Simulation summary

Crystal & Symmetry & Case & Functional & Static refractive index in the independent-particle approximation & Δn(ω→0) in the IPA \\
\hline
cubic Cu₆NbS₈Ta & #216 & gap: HSE06, wavelength: 589, thickness: 500 & r2SCAN with independent particles and HSE06's gap, at long wavelengths & 2.51 & 0.000 \\
monoclinic CaK₂O₄Sn & #10 & gap: HSE06, wavelength: 589, thickness: 500 & r2SCAN with independent particles and HSE06's gap, at long wavelengths & 1.80 & 0.054 \\
cubic Fr₂GeH₆ & #225 & gap: HSE06, wavelength: 589, thickness: 500 & r2SCAN with independent particles and HSE06's gap, at long wavelengths & 1.83 & 0.000 \\
orthorhombic Se₃SnTi & #62 & gap: HSE06, wavelength: 589, thickness: 500 & r2SCAN+rVV10 with independent particles and HSE06's gap, at long wavelengths & 3.81 & 0.417 \\